| Formula | Symmetry | Case | Method | Remark | Result |
|---|---|---|---|---|---|
| initially bare monoclinic HfO2(-111), then modified (O replaced by 2 Cl: 3.1 per nm²) | - | recoil ejection of Hf from the surface, kick along the outward normal to the Hf atom, which has 4 Hf-O and 2 Hf-Cl bonds to the surface and lies 2.33 Å below the highest atom, 1.31 nm² cell at 0 K | PBEsol on r2SCAN geometries | not checked against measurements | neutral Hf removal energy at frozen geometry 23.25 eV |
| atomic O adsorbed on the Al-terminated (110) surface of D0₂₃ ZrAl<sub>3</sub> | - | 1.47 nm² cell | rev-vdW-DF2 | the surface itself rearranges | work function at an adsorbate density of 21.1 nm⁻² 5.27 eV; work function at an adsorbate density of 21.8 nm⁻² 5.06 eV; average Bader charge per adsorbate at a coverage of 21.8 nm⁻² -1.63 e |
| dried non-crystalline SiO<sub>2</sub> with strained, surface-exposed Si and free OH at an areal density of 1.4 nm⁻² | - | surface Si atom (bonded to 4 O, and to Cl of the adsorbate; 1.1 Å below the adsorbate-free surface's top heavy atom) beside intact adsorbed HfCp2Cl2, coverage 0.69 per nm² | r2SCAN+rVV10 | one small patch, and a learned potential made the glass; the surface is metastable, as it has a lower form | length of the shortest silicon–oxygen bond 1.66 angstrom; max. Si-O bond distance 1.75 angstrom; surface–adsorbate Si–Cl bond length 2.26 angstrom |
| one He atom on free-standing monolayer 1H-WS2 with a vacancy of one W and three of its S neighbours (cut from the upper face) | - | at the transition state for passing through | r2SCAN+rVV10 | the defect has reconstructed, with an atom moved to another site | z − z<sub>mid</sub> (height above the sheet's mid-plane) -0.40 angstrom; lateral separation from the defect centre 0.24 angstrom; Bader charge on He -0.06 e; nearest-neighbor distance from guest He to sheet S 2.31 angstrom; nearest-neighbor distance from guest He to sheet W 3.06 angstrom; opening enlargement, mean lateral displacement of the nearest S atoms away from the guest 0.27 angstrom |
| scandium substituted for one aluminum atom 5.5 Å beneath the aluminum-terminated (110) surface of gamma TiAl | - | indices of the four-atom cell | RPBE on rescaled rev-vdW-DF2 geometries | the same calculation in rev-vdW-DF2 missed its lab check on pure metals | formation energy of substitutional Sc on the Al site (referenced to the elemental solids) 1.57 eV |
| near-interfacial V_O center in the SiO<sub>2</sub> (amorphous)/β-Ga<sub>2</sub>O<sub>3</sub>(-201) stack | - | 6.1 Å into the β-Ga2O3 from interface 1, total charge +2, reaction: H in the O vacancy + H on a nearby anion → the vacancy + H2 | HSE06 + transition-state theory with a kT/h prefactor | one path at one site in one model; not checked against measurements | log10 of the ZPE-corrected forward rate constant in s⁻¹ at 125 °C 0.2; log10 of the ZPE-corrected forward rate constant in s⁻¹ at 400 °C 5.7; log10(k<sub>rev</sub>/s⁻¹) with zero-point energy correction at 125 °C 7.7; log10(k<sub>rev</sub>/s⁻¹) with zero-point energy correction at 400 °C 10.0 |
| NH<sub>2</sub>/NH-terminated β-Si<sub>3</sub>N<sub>4</sub>(0001) (6.0 NH<sub>2</sub> nm⁻², 6.0 NH nm⁻²) | - | gain peak (mostly the antisymmetric N-H stretch of weakly hydrogen-bonded NH2 bonded to Hf and Si) in the infrared difference spectrum (after less before, reacting groups only, field normal to the surface, 20 cm-1 line width) of the step N-H* + HfBr4 → N-HfBr3* + HBr, 1.5 nm² cell | r2SCAN+rVV10 | such values missed their lab check in r2SCAN+rVV10; the product may have lower forms | ν̃_harm 3526 cm-1 |
| reaction HCl* → Cl* + H* on Ru/Si-terminated CsCl-type RuSi(110) precovered with 6.2 P per nm² | - | 0.97 nm² cell | harmonic transition-state theory on rev-vdW-DF2 | this method missed its lab check on clean surfaces' barriers | log10 of the forward rate constant in s⁻¹ at 200 °C 9.4; log10 of the forward rate constant in s⁻¹ at 300 °C 9.8; log10 of the forward rate constant in s⁻¹ at 400 °C 10.0; log10 γ at 300 °C, γ = reaction probability per gas-surface collision -2.3 |
| wurtzite zinc oxide | - | ruthenium at the zinc position (Ru<sub>Zn</sub>) | DD-RSH-CAM | - | r<sub>min</sub>(Ru–O), charge state q = +3 1.76 angstrom; magnitude of the Ru displacement from its lattice site for defect charge +3 0.31 angstrom; r<sub>min</sub>(Ru–O), charge state q = +2 1.85 angstrom; magnitude of the Ru displacement from its lattice site for defect charge +2 0.31 angstrom; r<sub>min</sub>(Ru–O), charge state q = +1 1.96 angstrom; magnitude of the Ru displacement from its lattice site for defect charge +1 0.38 angstrom |
| initial intermediate in the rupture of the Si-N bond of Si(NH<sub>2</sub>)<sub>2</sub>(OH)-NHSiH<sub>3</sub>, a molecular model of silicon nitride, by the HF<sub>2</sub>⁻ anion in water | - | 6 further explicit waters, etchant at 1 mol/L, associative path; at this point: adduct | B3LYP-D4/C-PCM | - | silicon–nitrogen separation along the bond to the leaving group 1.736 angstrom; internuclear separation R(Si–F) of the new bond 1.727 angstrom; entering group–reaction centre–leaving group bond angle 91 deg |
| Si at the Σ11 (113)[1-10] symmetric tilt grain boundary in bcc W | - | most stable interstitial site, one solute atom per 1.00 nm² | DFT-r2SCAN | this method missed its lab check | E<sub>seg</sub> relative to a substitutional site in bulk W (negative if bound) -1.12 eV |
| HfSiO4 | I41/amd | Sb on Hf's site, net spin 0 μB at charge +1 and 1 μB at charge 0 | DD-r2SCAN | one charge is never the lowest (negative U); such values missed their lab check | emission bandwidth at 0 K for electron capture by a center of charge +1 0.74 eV; PL band width W(0 K) for hole capture by the 0 state 0.66 eV |
| Ru diffusing along the Σ7 (321) grain boundary with symmetric tilt about [-111] in face-centred cubic Ir | - | - | DFT-PBEsol | the same calculation in r2SCAN missed its lab check; not relaxed in its magnetic state | solute segregation energy from the preferred site in bulk iridium (negative for binding) -0.03 eV |
| gaseous Cr(CO)4(PMe3)⁺ | - | quartet, cation of: tetracarbonyl(trimethylphosphine)chromium | ωB97M-V//ωB97X-D3(BJ) | a ground state's spin is unsure | E<sub>el</sub>(doublet) − E<sub>el</sub>(quartet) 0.05 eV |
| h-BN | P63/mmc | Be on B's site next to Si on B's site, at the measured lattice, charge -1, spin 1/2, about C1 symmetry, nucleus: N with 3 B at 1.44 to 1.45 Å, 3.78 Å from the atom with the most spin | DFT-HSE06 | this charge is never the stable one | isotropic ¹⁴N hfcc 2.41 MHz; ¹⁴N anisotropic hyperfine constant b (A∥ = a + 2b) 0.41 MHz; C<sub>Q</sub>(¹⁴N) -0.12 MHz; η<sub>EFG</sub> 0.18; site spin magnetisation (Voronoi-cell integration) 0.011 electrons; PAW-sphere s spin population of the atom 0.001 electrons |
| O-precovered Ru(0001) (0.25 ML, hcp sites, 2×2) | - | surface Ru atom (bonded to 9 Ru, and to N of the adsorbate; 1.1 Å below the adsorbate-free surface's top heavy atom) beside intact adsorbed HNEt2, coverage 0.99 per nm² | r2SCAN ΔSCF on r2SCAN+rVV10 geometries | its lab check passed, but had no case like this | Ru 3d5/2 core-level binding energy relative to E<sub>F</sub> (calibrated against one experimental peak) 279.65 eV; ruthenium 3d5/2 core-electron binding energy shift (ΔCEBE) from the same level in the substrate -0.34 eV; initial-state component of the Ru 3d5/2 binding energy shift with respect to the substrate line -0.30 eV; ΔBE_final(Ru 3d5/2) vs. substrate peak -0.04 eV |
| α-Al<sub>2</sub>O<sub>3</sub>(0001), hydroxylated, 15.3 bridging OH groups/nm² | - | reaction O-H* + Ni(acac)2 → O-Ni(acac)* + Hacac (first ligand exchange), 1.37 nm² cell | ωB97M-V//r2SCAN+rVV10 | not checked against measurements | E(separated products) − E(separated reactants) -0.12 eV; E<sub>rxn</sub> at the most stable site found (separated products vs. separated reactants) -0.32 eV; E<sub>rxn</sub> with the gaseous product still adsorbed, relative to the separated reactants -1.35 eV; E<sub>des</sub> of the gaseous product 1.23 eV |
| C<sub>2</sub>H<sub>2</sub>N<sub>3</sub>⁻ binding to [Rh(H<sub>2</sub>O)<sub>6</sub>]³⁺ in water (giving [Rh(C<sub>2</sub>H<sub>3</sub>N<sub>3</sub>)(OH)(H<sub>2</sub>O)<sub>4</sub>]²⁺ + H<sub>2</sub>O) | - | ligand, in any protonation state: 1,2,4-triazole | r2SCAN-D4/SMD//B3LYP-D4 with 12 explicit outer waters | the same calculation in ωB97M-V/SMD missed its lab check; the method's mean absolute error on like measurements is 2.9 log units | log K for binding at 25 °C 17.8 |
| a shorted capacitor of tetragonal (P4mm) PbZr0.5Ti0.5O3 (001) between VN(001) electrodes | - | 17 cation planes thick, ending in PbO, ordered alloy, rock-salt VN strained to fit the film, abrupt single-domain model, planes counted from the interface that the polarization points away from | r2SCAN+rVV10 | not checked against measurements | average Bader charge of the cations in cation plane 13 1.40 e; average Bader charge of the cations in cation plane 14 2.45 e; average Bader charge of the cations in cation plane 15 1.39 e; average Bader charge of the cations in cation plane 16 2.45 e; average Bader charge of the cations in cation plane 17 0.88 e |
| sphalerite zinc selenide | - | indium at the zinc position (In<sub>Zn</sub>), in its lowest form at each charge | DFT-HSE06 | not checked against measurements | hydrostatic strain-induced shift in formation energy for charge state q = +1 at ΔV/V = -1.5%, with E<sub>F</sub> at the valence band maximum 84 meV; hydrostatic strain-induced shift in formation energy for charge state q = +1 at ΔV/V = +1.5%, with E<sub>F</sub> at the valence band maximum -80 meV; change in defect formation energy at -2% biaxial strain in the (001) plane for charge state +1, with the Fermi level at the VBM 153 meV; change in defect formation energy at +2% biaxial strain in the (001) plane for charge state +1, with the Fermi level at the VBM 6 meV; formation energy relative to the unstrained crystal at -1% strain under [110] uniaxial stress, charge +1, Fermi energy at the valence band edge 68 meV; formation energy relative to the unstrained crystal at +1% strain under [110] uniaxial stress, charge +1, Fermi energy at the valence band edge 2 meV |
| Pd in place of one Si atom 5.4 Å below the Sc-terminated ScSi(010) surface | - | axes c < a < b | r2SCAN+rVV10 on rescaled rev-vdW-DF2 geometries | the same calculation in rev-vdW-DF2 missed its lab check on pure metals; run without spin, though it may be magnetic | formation energy of substitutional Pd on the Si site (referenced to the elemental solids) 0.49 eV |
| 4H-silicon carbide | P6<sub>3</sub>mc | silicon–oxygen defect pair (Si<sub>C</sub>–O<sub>i</sub>), 4H polytype, charge +1, spin 1/2, on the quasi-cubic site of C, about C1 symmetry, nucleus: Si with 3 C at 1.85 to 1.90 Å, 1 O at 1.96 Å and 1 Si at 2.28 Å, 2.28 Å from the atom with the most spin | r2SCAN on HSE06 geometries | this charge is never the stable one; the isotropic part lacks core polarization | A<sub>iso</sub>(²⁹Si) -60.3 MHz; ²⁹Si anisotropic hyperfine parameter b (with A∥ = a + 2b) -23.4 MHz |
| SiHCl<sub>3</sub>(ads) → SiCl<sub>3</sub>(ads) + H(ads) on Mo<sub>3</sub>Si(110) (Si termination, F precoverage 14.8 nm⁻²) | - | 1.35 nm² cell | rev-vdW-DF2 | this method missed its lab check on clean surfaces' barriers; the surface itself rearranges; the layer rearranges into a lower form than its reference; the layer has a lower arrangement that the search missed; counts from the reactant's rearranged layer; the top may be too high, as its layer is in a higher form than the reactant's; may include a further rebuilding of the surface; the barrier may be too low, as DFT didn't follow the whole path | forward barrier E<sub>a</sub>,fwd, referenced to the adsorbed reactant 1.42 eV |
| V_Ga near the interface of Si<sub>3</sub>N<sub>4</sub> on polar Al<sub>0.25</sub>Ga<sub>0.75</sub>N surfaces | - | 0.7 Å into the Al0.25Ga0.75N from interface 1, the metal face, (0001), of Al0.25Ga0.75N against Si3N4, at a site bonded to 4 N | HISS | one site in one model; the same calculation in HSE06 missed its lab check | (-1/-2) charge transition level above the VBM of Al<sub>0.25</sub>Ga<sub>0.75</sub>N 2.82 eV; (-2/-3) charge transition level above the VBM of Al<sub>0.25</sub>Ga<sub>0.75</sub>N 3.36 eV |